Calculated properties

1. orthorhombic BaSeS₃ (Pnma, #62): r²SCAN+rVV10 Ba-projected mean phonon frequency 76 cm⁻¹, Se-projected mean phonon frequency 182 cm⁻¹, S-projected mean phonon frequency 203 cm⁻¹
2. rhombohedral LaInPO (R-3m, #166): DFT (r2SCAN) ΔEf -2.05 eV atom⁻¹